Simulation summary

crystal  system  theory  remark  interface-averaged electron Schottky barrier in the up-polarized state minus that in the down-polarized state [eV]  energy of the up-polarized state relative to the down-polarized state [J m⁻²]
a shorted capacitor of polar (Pca21) Hf0.5Zr0.5O2 (001) between Ti-ended TiN(111) electrodes  8 cation planes thick, ordered alloy, rock-salt TiN strained to fit the film, abrupt single-domain model, polarization counted from cubic fluorite, with Ru in place of the metal of the electrode's first plane at its top interface  RPBE on r2SCAN+rVV10 geometries  not checked against measurements  0.98  -1.26
MFM capacitor at 0 V (ferroelectric: Pca21 Hf0.5Zr0.5O2 (111), both electrodes: Ir (111))  6 cation planes thick, ordered alloy, fcc Ir strained to fit the film, abrupt single-domain model, polarization counted from cubic fluorite, with 1/2 F added for each outermost cation at its top interface  PBEsol on r2SCAN+rVV10 geometries  not checked against measurements  -0.01  -0.43